First-principles data

PBEsol predicts that a neutral vanadium-site vacancy (next to 4 Ru and 4 V) in TaV₂Ru (space group F-43m, no. 216) (pure-element reservoirs, 32-atom supercell) has a formation energy E_f of 4.0 eV.

mBEEF predicts that a Fe dopant on an Al site in MnAl₂Si (space group P6₃/mmc, no. 194) (1/16 substitution) (remark: doubtful) has an electronic density of states near the Fermi level (within about 0.4 eV) of 0.433 states/eV per atom, an electron spin polarization in an energy window around E_F of -10.59 %, a net magnetic moment of the simulation cell (spin only) of 4.969 Bohr magnetons and a highest spin magnetic moment among all atomic sites of 2.569 Bohr magnetons.

LAK predicts that a Br dopant on a Se site (site 1 of 2) in Pb₂SeTe (space group P4/mmm, no. 123) (1/6 substitution) has a calculated energy gap between occupied and unoccupied states of 0.000 eV.

HSE06 predicts that Ga₄AlAsSb₄ (space group Imm2, no. 44) has a calculated maximum gap around the Fermi energy of 0.923 eV and a calculated energy gap between occupied and unoccupied states of 0.923 eV.

r2SCAN gives B2 BeCu a calculated band gap of 0.0 eV.

DSH predicts that neutral antisite Na on the Ba sublattice in NaBa₃SbO₆ (space group R-3c, no. 167) (44 atoms/cell) has a calculated maximum gap around the Fermi energy of 4.654 eV, a calculated energy gap between occupied and unoccupied states of 0.963 eV, a net magnetic moment of the simulation cell (spin only) of 1 Bohr magnetons and a highest spin magnetic moment among all atomic sites of 0.302 Bohr magnetons.

r2SCAN predicts that NbMo₇ (space group R-3m, no. 166) has an electronic density of states near the Fermi level (within about 0.4 eV) of 0.511 states/eV per atom.

HSE12 predicts that a (110) film of VFeGa (about 10 Å thick) has a calculated band gap of 0.0 eV.

r²SCAN+SOC predicts that Pb substituting for In (site 1 of 2) in BaIn2O4 (space group P21/m) (1 in 8) has a substitution energy E_sub of 2.8 eV.

HSE06 gives ZrTi₃Ni₄Ge₄ (space group P-43m, no. 215) a calculated band gap of 0.8 eV.

r²SCAN+rVV10 gives Sb₂Se₂Te (space group R-3m, no. 166) a lattice constant a of 4.116 Å and a lattice constant c of 29.77 Å. In experiments on it, a = 4.12, c = 29.5 Å (hexagonal, single crystal, approximate, end of single-phase solid solution range).

r²SCAN+rVV10+SOC predicts that CaScAu₄ (space group P4/mmm, no. 123) (remark: doubtful: it includes the strain energy of another functional's geometry) has a heat of formation of -0.7 eV per atom.

r2SCAN gives Ta₃NbCo₄P₄ (space group Pm, no. 6) a density of 11.01 g/cm³, a ⟨d_NN⟩ of 2.338 Å, a lattice constant a of 6.088 Å, a b lattice parameter of 3.570 Å, a lattice constant c of 6.904 Å and a lattice angle β of the conventional cell of 90.05 degrees.

HSE06 predicts that the (110) surface of Fe5PtPd3Ni (space group P4mm) (7.5 Å film) has a WF of 4.4 eV.

r2SCAN predicts that a Ge dopant on an Al site (next to 1 As and 3 P) in Al₃B₂P₄As (space group Cm, no. 8) (1/21 substitution) (remark: doubtful) has a substitution energy E_sub of 1.9 eV.

PET-OMat-S (machine-learned potential) predicts that a Li dopant on a Rh site in Ti₂Rh (space group I4/mmm, no. 139) (1/9 substitution) has a substitution energy E_sub of 2.2 eV.

PBEsol gives Ba₂SrCaS₄ (space group Cmmm, no. 65) (remark: doubtful) a conduction-band effective mass of 0.42 m₀.

HSE06 predicts that a neutral O-site vacancy in Ba₂CaFeO₆ (space group Fm-3m, no. 225) (30 atoms/cell) has a net magnetic moment of the simulation cell (spin only) of 10 Bohr magnetons and a highest spin magnetic moment among all atomic sites of 2.724 Bohr magnetons.

r2SCAN gives a freestanding sheet of PtSe₂ (space group R-3m, no. 166) (3-layer stack) an ionization potential (IP) of 5.2 eV.

GW (G0W0@PBE) gives LiF₂H (10-10) (space group R-3m, no. 166) (5.2 Å thick film) (remark: doubtful) a calculated band gap of 11.3 eV.

PET-MAD-S 1.6 (machine-learned potential) predicts that IrRhZn₄Si₂ (11-20) (space group P-6m2, no. 187) (8.1 Å thick film) (remark: doubtful: the cells may differ in a second way, such as a distortion that only some of them made, so their differences needn't come from the stated change) has a specific surface energy of 1.5 J/m2.

r2SCAN gives a neutral vanadium-site vacancy (site 3 of 4) in V₁₅Rh (space group Pm-3m, no. 221) (32 atoms/cell) an electronic density of states near the Fermi level (within about 0.4 eV) of 1.290 states/eV per atom.

r2SCAN gives PtNi₂Cu₃Al₆ (space group I4mm, no. 107) a bulk modulus K of 159 GPa.

PBEsol predicts that Sr₂Pt₃Zn₆ (10-10) (space group P-62m, no. 189) (6.7 Å thick film) has a WF of 3.3 eV.

r2SCAN predicts that a Pb dopant on an Ag site (next to 3 Ag and 5 Te) in Ag₂Te₂Se (space group P-1, no. 2) (1/12 substitution) (remark: doubtful: it includes the strain energy of another functional's geometry) has a substitution energy E_sub of -0.2 eV.

r2SCAN gives ScNi₄Ga (space group Cmmm, no. 65) an electronic density of states near the Fermi level (within about 0.4 eV) of 0.648 states/eV per atom.

r²SCAN+D3(BJ)-ATM+SOC predicts that PdHg (001) (space group P2₁3, no. 198) (5.2 Å thick film) (remark: doubtful: it includes the strain energy of another functional's geometry) has a specific surface energy of 1.0 J/m2.

r2SCAN predicts that Nb₂NiAl₃ (space group P6₃/mmc, no. 194) has a heat of formation of -0.6 eV per atom.

rSCAN predicts that Nb₁₁ReAl₄ (space group Cc, no. 9) (far configuration) has an electronic density of states near the Fermi level (within about 0.4 eV) of 1.054 states/eV per atom.

r2SCAN predicts that Ag₅Cu (010) (space group Cm, no. 8) (5.6 Å thick film) has a specific surface energy of 1.1 J/m2.

BEEF-vdW gives neutral antisite Co on the Ni sublattice (site 3 of 3) in Fe₃Co₄Ni₅ (space group P-4m2, no. 115) (pure-element reservoirs, 48-atom supercell) (remark: doubtful: it includes the strain energy of another functional's geometry) a formation energy E_f of 0.2 eV.

M06-SX gives a Cd dopant on a Ga site (site 2 of 3) in AgInGa₄Te₈ (space group C2, no. 5) (25% Cd substitution) (remark: doubtful: a missing or small moment may come from starting with too little spin, or none) a net magnetic moment of the simulation cell (spin only) of 0.000 Bohr magnetons and a highest spin magnetic moment among all atomic sites of 0.000 Bohr magnetons.